When Be8CoAl8Si7N24 [P1] is calculated with DFT (r2SCAN), the bulk modulus is 219 GPa.
We ran DFT (r2SCAN) on Na2Pt3Ga5 [Ibam] and found that its bulk modulus is 89 GPa.
We ran DFT (r2SCAN) on La2BiTe [R-3m] and found that its bulk modulus is 54 GPa.
When YPt4In4 [P63/mmc] is calculated with DFT (r2SCAN), the bulk modulus is 132 GPa.
We ran DFT (r2SCAN) on Cs2Li2P2Se6 [C2/m] and found that its bulk modulus is 11 GPa.
We ran DFT (r2SCAN) on Sc6SbSe5 [C2/m] and found that its bulk modulus is 84 GPa.
We ran DFT (r2SCAN) on Ba3Al2O6 [I4/mmm] and found that its bulk modulus is 112 GPa.
We ran r2SCAN+rVV10 on Ti3Zn3O [Fd-3m] and found that its bulk modulus is 153 GPa.